{"formula": "hexagonal Ni3N(10-11)/cubic PbS(110) stack", "xc": "r²SCAN+rVV10", "minimum distance across the interface d_min [Å]": 2.14, "interface dipole Δ [eV]": 0.396}
{"formula": "Fm-3m SrSe(100) on I-42d SiO2(110), fit 2", "xc": "r²SCAN+rVV10", "minimum distance across the interface d_min [Å]": 2.22}
{"formula": "cubic Ag(100)/tetragonal Ca4As2O(001) stack", "xc": "r²SCAN+rVV10", "minimum distance across the interface d_min [Å]": 2.77, "interface dipole Δ [eV]": 1.81}
{"formula": "rhombohedral Ti2O3(01-12)/monoclinic AlGa3N4(010) [wurtzite (11-20)] stack", "xc": "r²SCAN+rVV10", "minimum distance across the interface d_min [Å]": 1.85, "interface dipole Δ [eV]": -0.520}
{"formula": "cubic Cu(110)/orthorhombic V2MoO8(010) stack", "xc": "r²SCAN+rVV10", "minimum distance across the interface d_min [Å]": 1.91, "interface dipole Δ [eV]": -1.39}
{"formula": "Pa-3 PdAs2(100) on P63/mmc YCuO2(11-22)", "xc": "r²SCAN+rVV10", "minimum distance across the interface d_min [Å]": 1.80, "interface dipole Δ [eV]": 1.76}
{"formula": "hexagonal PtSn(10-11)/cubic NiO(100) stack", "xc": "r²SCAN+rVV10", "minimum distance across the interface d_min [Å]": 2.15, "interface dipole Δ [eV]": 0.607}
{"formula": "cubic PdCu3(100)/monoclinic BiVO4(010) stack", "xc": "r²SCAN+rVV10", "minimum distance across the interface d_min [Å]": 1.96, "interface dipole Δ [eV]": -0.427}
{"formula": "cubic K(110)/monoclinic ZnSiO3(010) stack", "xc": "r²SCAN+rVV10", "minimum distance across the interface d_min [Å]": 2.53, "interface dipole Δ [eV]": -1.55}
{"formula": "trigonal MgO2H2(0001)/trigonal SiO2(10-10) stack", "xc": "r²SCAN+rVV10", "minimum distance across the interface d_min [Å]": 1.44}
{"formula": "tetragonal TiAl(110)/orthorhombic AgCu2PS4(010) stack", "xc": "r²SCAN+rVV10", "minimum distance across the interface d_min [Å]": 2.27, "interface dipole Δ [eV]": -0.718}
{"formula": "cubic Ag(111)/monoclinic Ta2O5(100) stack", "xc": "r²SCAN+rVV10", "minimum distance across the interface d_min [Å]": 2.43, "interface dipole Δ [eV]": 0.201}
{"formula": "cubic ScPt(111)/cubic ThO2(111) stack", "xc": "r²SCAN+rVV10", "minimum distance across the interface d_min [Å]": 2.03, "interface dipole Δ [eV]": 1.43}
{"formula": "hexagonal Mg(10-10)/rhombohedral GeTe(11-20) stack", "xc": "r²SCAN+rVV10", "minimum distance across the interface d_min [Å]": 2.66, "interface dipole Δ [eV]": -0.870}
{"formula": "trigonal Ti6O(0001)/trigonal Ba5Ta4O15(0001) stack", "xc": "r²SCAN+rVV10", "minimum distance across the interface d_min [Å]": 1.96, "interface dipole Δ [eV]": 2.91}
{"formula": "cubic Rh(111)/trigonal SrMg2N2(0001) stack", "xc": "r²SCAN+rVV10", "minimum distance across the interface d_min [Å]": 2.10, "interface dipole Δ [eV]": 2.12}
{"formula": "I-43d Y2C3(110) on Fm-3m PbTe(110)", "xc": "r²SCAN+rVV10", "minimum distance across the interface d_min [Å]": 2.54, "interface dipole Δ [eV]": -0.864}
{"formula": "tetragonal MoSi2(101)/rhombohedral Ge4As2Te7(0001) stack", "xc": "r²SCAN+rVV10", "minimum distance across the interface d_min [Å]": 2.56, "interface dipole Δ [eV]": 0.733}
{"formula": "cubic Ca(111)/trigonal CaMg2Bi2(0001) stack", "xc": "r²SCAN+rVV10", "minimum distance across the interface d_min [Å]": 3.09, "interface dipole Δ [eV]": -0.317}
{"formula": "tetragonal Gd2BiO2(001)/cubic CdSe(100) stack", "xc": "r²SCAN+rVV10", "minimum distance across the interface d_min [Å]": 2.94, "interface dipole Δ [eV]": 0.0305}
{"formula": "hexagonal Nb4AlC3(0001)/orthorhombic InPO4(112) stack", "xc": "r²SCAN+rVV10", "minimum distance across the interface d_min [Å]": 2.19, "interface dipole Δ [eV]": -0.682}
{"formula": "tetragonal Bi2O2Te(112)/cubic Si(111) stack, fit 2", "xc": "r²SCAN+rVV10", "minimum distance across the interface d_min [Å]": 1.64}
{"formula": "tetragonal MoO2(101)/orthorhombic CaNb2O4(010) stack", "xc": "r²SCAN+rVV10", "minimum distance across the interface d_min [Å]": 2.37, "interface dipole Δ [eV]": 1.49}
{"formula": "hexagonal NbAu2(10-10)/cubic LaAlO3(110) stack", "xc": "r²SCAN+rVV10", "minimum distance across the interface d_min [Å]": 1.99, "interface dipole Δ [eV]": 1.06}
{"formula": "orthorhombic Cu2GeTe3(010)/trigonal Ge3N4(10-10) stack", "xc": "r²SCAN+rVV10", "minimum distance across the interface d_min [Å]": 2.03, "interface dipole Δ [eV]": -0.109}
{"formula": "cubic Pt(111)/monoclinic Zn2V2O7(110) stack", "xc": "r²SCAN+rVV10", "minimum distance across the interface d_min [Å]": 2.07, "interface dipole Δ [eV]": 0.371}
{"formula": "cubic CuS2(100)/hexagonal InN(10-10) stack", "xc": "r²SCAN+rVV10", "minimum distance across the interface d_min [Å]": 1.69, "interface dipole Δ [eV]": 0.764}
{"formula": "cubic Ag(111)/cubic CaO(100) stack", "xc": "r²SCAN+rVV10", "minimum distance across the interface d_min [Å]": 2.61, "interface dipole Δ [eV]": 1.66}
{"formula": "trigonal AlAsO4(0001)/SiO2(101) [I-42d] stack", "xc": "r²SCAN+rVV10", "minimum distance across the interface d_min [Å]": 1.66}
{"formula": "Fm-3m TbAs(100) on P63/mmc InGaO3(11-20)", "xc": "r²SCAN+rVV10", "minimum distance across the interface d_min [Å]": 2.26, "interface dipole Δ [eV]": 0.0132}
{"formula": "cubic TbHg(110)/tetragonal CdZnTe2(100) [zincblende (110)] stack", "xc": "r²SCAN+rVV10", "minimum distance across the interface d_min [Å]": 2.76, "interface dipole Δ [eV]": -0.485}
{"formula": "monoclinic Nb2Se3(10-1)/cubic PbS(110) stack", "xc": "r²SCAN+rVV10", "minimum distance across the interface d_min [Å]": 3.05, "interface dipole Δ [eV]": 0.412}